Simulation summary

Within HSE06 hybrid DFT, As on the O site in rutile SnO2 (+3 charge state, As relaxes to an interstitial-like position next to the vacated site) is found to have an on-site force constant of As (softest direction) of 19.4 eV/Å², an on-site force constant of As (intermediate direction) of 21.6 eV/Å² and an on-site force constant of As (stiffest direction) of 23.3 eV/Å².
Within r2SCAN meta-GGA, As on the O site in monoclinic HfO2 (P21/c, #14) (As relaxed away from the three-coordinate oxygen site, resembling a vacancy–interstitial complex, +1 charge state) is found to have an on-site force constant of As (softest direction) of 9.3 eV/Å², an on-site force constant of As (intermediate direction) of 12.6 eV/Å² and an on-site force constant of As (stiffest direction) of 25.7 eV/Å².
As on the O site in alpha-BeO (neutral charge state with 1 unpaired electron) was studied in DFT (PBEsol) (remark: its small supercell probably lowers the symmetry; from a small supercell, whose images affect the defect strongly; rough, as an atom is too loosely held to be harmonic), where its on-site force constant of As (softest direction) equals 14.9 eV/Å², its on-site force constant of As (intermediate direction) equals 24.6 eV/Å² and its on-site force constant of As (stiffest direction) equals 25.8 eV/Å².
Within HSE06 hybrid DFT, As on O's site in ZnInGaO4 (R3m) (ordered model, (1 Ga + 3 Zn)-coordinated O site, charge -1) (remark: its small supercell probably lowers the symmetry) is found to have an on-site force constant of As (softest direction) of 16.1 eV/Å², an on-site force constant of As (intermediate direction) of 17.4 eV/Å² and an on-site force constant of As (stiffest direction) of 17.5 eV/Å².